DFT results

Calculations on LaPdPt (Cmcm) with r2SCAN meta-GGA yield a bare conduction-electron plasma energy Ep of 3.78 eV, a smallest eigenvalue of the unscreened plasma frequency tensor of 2.86 eV, a position of the lowest plasmon resonance of 10.22 eV, a solar absorptance of an opaque sample of 47 %, a light transmittance τv of a 10 nm layer of 27 % and a spectral width of the hyperbolic regime of 0.00 eV. Calculations on BaSrMgAsP (Cmc2_1) with r²SCAN+SOC yield a valence-band split-off energy of 0.17 eV, a spin-orbit-induced spin splitting in the valence band of 22 meV, a valence-band linear Rashba/Dresselhaus spin-splitting coefficient of 0.54 eV Å and a conduction band spin-splitting energy of 0.00 meV. Calculations on BiRuSbO6 (P-31c) with HSE06 hybrid DFT yield a computed VBM–CBM gap of 1.8 eV. Calculations on ScHfZnAl (F-43m) with r2SCAN meta-GGA yield a volume-normalized absorption cross section of a small nanosphere in water (400–700 nm) of 14 μm²/μm³ and a volume-normalized absorption cross section of a small nanosphere in water (700–1350 nm) of 4.0 μm²/μm³. With r2SCAN meta-GGA, we obtain for Ti3CoIr2 (P4/mmm) an imaginary part of the interband dielectric function at 3 eV of 25 and an imaginary part of the interband dielectric function at 5 eV of 13. Calculations on Pd3Zn8 (C2/m) with r2SCAN meta-GGA yield a single-crystal elastic constant C46 of -16.1 GPa. With r2SCAN meta-GGA, we obtain for Zr3Co2CuAl3 (P-62m) a volume scaling exponent of the magnetic moment of 1.98 and a bulk modulus under hydrostatic loading of 137 GPa. With r2SCAN meta-GGA, we obtain for RbKAs2O6 (C2/c) an electron band mass of 0.58 m₀. Calculations on Sc2Te5O13 (P-1) with HSE06 hybrid DFT yield a computed VBM–CBM gap of 4.1 eV. With r2SCAN meta-GGA, we obtain for La4Al6O15 (C2/c) a single-crystal elastic constant C44 of 42.8 GPa, a single-crystal elastic constant C55 of 28.8 GPa, a single-crystal elastic constant C66 of 41.7 GPa, a single-crystal elastic constant C15 of -8.6 GPa, a single-crystal elastic constant C25 of -9.3 GPa and a single-crystal elastic constant C35 of -17.7 GPa. With r2SCAN meta-GGA, we obtain for VNiPt4 (C2/m) a minimum Pt–Pt interatomic distance of 2.66 angstrom, a shortest Ni–Pt bond length of 2.67 angstrom and a shortest V–Pt bond length of 2.67 angstrom. Calculations on Sr2CaMg6 (P6/mmm) with r2SCAN meta-GGA yield a spectral width of the hyperbolic regime of 0.00 eV and a mean ε2 over 800–2500 nm (interband only, no Drude term) of 36. Calculations on Ca2VO4 (Pbam) with r²SCAN+U yield a K/G of 1.80, a longitudinal sound velocity vL of 8.03 km s⁻¹, a speed of sound (transverse waves) of 4.54 km s⁻¹, a Debye velocity of 5.05 km s⁻¹, a TD of 659 K and a minimum lattice thermal conductivity κ_min of 1.8 W/mK. With r²SCAN+rVV10, we obtain for Y6CTe2 (P21/c) an Y 4d partial density of states at the Fermi level per eV per Y atom of 0.94, a C 2p partial density of states at the Fermi level per eV per C atom of 0.19, a Te 5s partial density of states at the Fermi level per eV per Te atom of 0.007 and a Te 5p partial density of states at the Fermi level per eV per Te atom of 0.053. Calculations on Ni2CoFe3(PO4)6 (R3) with r²SCAN+U yield an average atomic basin volume of nickel from Bader analysis of 10.1 Å^3, an average atomic basin volume of cobalt from Bader analysis of 7.5 Å^3, an average atomic basin volume of iron from Bader analysis of 7.3 Å^3, an average atomic basin volume of phosphorus from Bader analysis of 2.8 Å^3 and an average atomic basin volume of oxygen from Bader analysis of 14.9 Å^3. With r2SCAN meta-GGA, we obtain for Tb4Si2O7S3 (I4_1/amd) an average Bader charge of Tb of 2.15 e, an average Bader charge of Si of 3.31 e, an average Bader charge of O of -1.61 e and an average Bader charge of S of -1.32 e.